1. Na4AuBr3 (Cmmm): DFT-PBEsol bulk modulus B 21 GPa